r2SCAN+rVV10 run on Ru(0001) at a terrace loading of 1.0 Cl/nm², etch step *RuO + *Cl → RuOCl(g) (the Ru is an adatom, and takes Cl from the terrace), surface area of 1.01 nm² per cell finished: Ru-Cl separation at the saddle point (bond formed in the reaction) = 3.29 Å, length of the shortest of 3 scissile Ru-Cl bonds in the transition-state geometry = 3.15 Å, Ru–Cl separation at the saddle point (longest of 3 bonds broken in the reaction) = 5.29 Å, lower bound on the magnitude of the transition-state imaginary frequency = 101 cm⁻¹